At the DFT (r2SCAN) level, NiLa₂CaSr [P4/mmm, #123] shows a wavelength at the reflectance minimum of 440 nm and a reflectance at the local minimum of the reflection spectrum of 50 %.
At the r²SCAN+rVV10 level, La6AsP5 [C2/m] shows a volume per atom of 28.0 Å3/atom.
According to DFT (r2SCAN), BaSnP₂O₈ [P3̄, #147] has a bulk modulus of 54 GPa.
At the DFT (r2SCAN) level, Ga₇AuSr₂ [P4mm, #99] shows a ⟨q_Bader⟩(Sr) of 1.39 e, a ⟨q_Bader⟩(Au) of -1.23 e and a ⟨q_Bader⟩(Ga) of -0.22 e.
According to DFT (r2SCAN), ZnAu₃Mg₂ [P4/mmm, #123] has a single-crystal elastic constant C11 of 121 GPa, a single-crystal elastic constant C12 of 97.6 GPa, a single-crystal elastic constant C13 of 93.7 GPa, a single-crystal elastic constant C33 of 121 GPa, a single-crystal elastic constant C44 of 55.5 GPa and a single-crystal elastic constant C66 of 57.2 GPa.
At the DFT (r2SCAN) level, SnTiMn₂ [Fm3̄m, #225] shows an absolute value of the spin moment μS at the Mn site (SOC included) of 3.47 μ_B, an absolute value of the spin moment μS at the Ti site (SOC included) of 1.39 μ_B and a total ms (with SOC) of 5.14 μB per formula unit.
According to DFT (r2SCAN), La2PdPtZn4 [Amm2] has a reflectance at a wavelength of 450 nm of 54 %, a reflectance at a wavelength of 550 nm of 56 %, a reflectance at a wavelength of 633 nm of 56 % and a reflectance at a wavelength of 650 nm of 55 %.
At the DFT (r2SCAN) level, RuNi₂U [P4/mmm, #123] shows an interband imaginary permittivity ε″ at 0.5 eV of 37, an interband imaginary permittivity ε″ at 0.75 eV of 35, an interband imaginary permittivity ε″ at 1 eV of 37, an interband imaginary permittivity ε″ at 1.25 eV of 39, an interband imaginary permittivity ε″ at 1.5 eV of 31 and an interband imaginary permittivity ε″ at 2 eV of 27.